Simulation summary

Task: estimate the DFT (PBEsol) result for a wurtzite CdSe(11-20) slab (P6_3mc) (4.3 Å thin film).
Answer: surface energy 0.28 J/m²

Task: estimate the PET-MAD-S 1.6 (machine-learned potential) result for ordered In0.4Al0.6As (C2).
Answer: shear modulus (Hill average) 33.57 GPa, Young's modulus (Hill average) 85.48 GPa and highest zone-centre vibration of the computed cell 345.4 cm⁻¹

Task: estimate the DFT (PBE) result for a slab model of the (11-20) surface of GaP (≈8-Å-thick layer).
Answer: ionization potential 5.54 eV

Task: estimate the PET-OMat-S (machine-learned potential) result for HfTa2Mo2WC6 (Pm).
Answer: volume 11.0 Å³ per atom

Q: What does DFT (r2SCAN) give for ordered Sn0.5Si0.5O2 (Cmmm)?
A: The energy of formation is -2.23 eV per atom.

Q: What does DFT (r2SCAN) give for BaAl4 (I4/mmm)?
A: The density of states within about 0.2 eV of the Fermi level is 0.242 states/eV per atom.

Q: What does rev-vdW-DF2 give for a freestanding sheet of GeSb2Se2Te2 (R3m) (1 monolayer) (remark: doubtful)?
A: The ionization potential is 5.26 eV.

Task: estimate the DFT (PBEsol) result for a Pb dopant on a Ga site in zinc-blende GaSb (F-43m) (sublattice concentration 1/16).
Answer: calculated gap between filled and empty levels 0.000 eV

Task: estimate the DFT (PBEsol) result for CoNi2Cu2 (I4/mmm).
Answer: lattice constant a 2.449 Å, lattice constant c 17.95 Å, density 9.362 g/cm³, mean distance to the nearest neighbour 2.440 Å and shortest distance between two atoms 2.427 Å

Q: What does PET-OMat-S (machine-learned potential) give for LaMnCoGe (R3m)?
A: The energy of mixing from LaCo2Ge and LaMn2Ge in the R-3m structure is -27.11 meV/atom.

Q: What does DFT (PBE) give for a CoZrP2(100) slab (P4/nmm) (5.4 Å thin film)?
A: The mean distance to the nearest neighbour is 2.373 Å, the distance between the film's outermost nuclei is 3.723 Å and the shortest distance between two atoms is 2.151 Å.

Q: What does PET-MAD-S 1.6 (machine-learned potential) give for Mg2AgAu (P4/mmm)?
A: The shear modulus (Hill average) is 30.67 GPa, the Young's modulus (Hill average) is 81.35 GPa, the Poisson's ratio (Hill average) is 0.326, the longitudinal speed of sound in a polycrystal is 3.778 km/s, the transverse speed of sound in a polycrystal is 1.920 km/s and the elastic Debye temperature is 246.1 K.

Q: What does DFT (PBE) give for a P dopant on an O site in paratellurite (TeO2) (sublattice concentration 1/16)?
A: The net spin moment of the cell is 1 μB and the largest spin moment on one atom is 0.311 μB.

Q: What does DFT (r2SCAN) give for CsBaI3 (Pnma)?
A: The energy of formation is -2.12 eV per atom.

Q: What does r2SCAN+rVV10 give for a freestanding sheet of graphite (C) (P6_3/mmc) (1 monolayer)?
A: The cleavage energy is 0.36 J/m².

Q: What does r2SCANh+D4 give for Ga3Al9O16N2 (P1) (intermediate pair) (remark: doubtful)?
A: The calculated widest gap near the Fermi level is 2.933 eV.